Simulation summary

orthorhombic CuAlSeS (space group I2₁2₁2₁, No. 24) by r2SCAN+rVV10 -> G-modulus 34 GPa, elastic modulus (E) 90 GPa
Ba5Ru2O9(O2) (space group C2/c) by r2SCAN+rVV10 -> G-modulus 46 GPa, elastic modulus (E) 118 GPa
tetragonal ordered Cd₀.₅Zn₀.₅Se (space group P4̄m2, No. 115) by r2SCAN+rVV10 -> G-modulus 20 GPa, elastic modulus (E) 55 GPa
Nb2Te (space group P4/nmm) by r2SCAN+D4 -> G-modulus 33 GPa, elastic modulus (E) 84 GPa
orthorhombic CoPt₃ (space group Cmmm, No. 65) by r2SCAN meta-GGA -> G-modulus 85 GPa, elastic modulus (E) 230 GPa
orthorhombic Ag₂Nb₂MoO₈F₂ (space group Aem2, No. 39) by r2SCAN+rVV10 -> G-modulus 32 GPa, elastic modulus (E) 83 GPa
tetragonal Ta₃Mo₂Ni₄ (space group I4/mmm, No. 139) by r2SCAN meta-GGA -> G-modulus 100 GPa, elastic modulus (E) 262 GPa
monoclinic TlAl₇Cr₇HfSb₈O₄₈ (space group C2, No. 5) by r2SCAN+U -> G-modulus 109 GPa, elastic modulus (E) 283 GPa
tetragonal MnCo (space group P4/mmm, No. 123) by r2SCAN meta-GGA -> G-modulus 90 GPa, elastic modulus (E) 221 GPa
tetragonal Mg₂GeTe₄ (space group I4̄, No. 82) by r2SCAN+rVV10 -> G-modulus 15 GPa, elastic modulus (E) 38 GPa
tetragonal Cu₇Se₄ (space group I4₁, No. 80) by r2SCAN meta-GGA -> G-modulus 19 GPa, elastic modulus (E) 50 GPa
AlF3 (space group P-1) by r2SCAN meta-GGA -> G-modulus 64 GPa, elastic modulus (E) 133 GPa
cubic Ti₂ReAl (space group Fm3̄m, No. 225) by DFT (PBEsol) -> G-modulus 77 GPa, elastic modulus (E) 202 GPa
NaCl-type barium oxide by r2SCAN meta-GGA -> G-modulus 37 GPa, elastic modulus (E) 96 GPa; vs measured: shear modulus 36 GPa (cubic, single crystal, 298 K, Hill average from single-crystal moduli)
cubic RbK₂BiSe₃ (space group P2₁3, No. 198) by r2SCAN+rVV10 -> G-modulus 10 GPa, elastic modulus (E) 24 GPa
monoclinic MgVO₂ (space group P2/c, No. 13) by r2SCAN meta-GGA -> G-modulus 118 GPa, elastic modulus (E) 290 GPa